{"compound": "gas-phase dissociative electron attachment e⁻ + Ti(MeCp)F3 → TiF3 + MeCp⁻", "method": "B2GP-PLYP-D3(BJ)//ωB97X-D3(BJ)", "remark": "not checked against measurements", "thermochemical reaction threshold ΔE(0 K) [eV]": 1.65}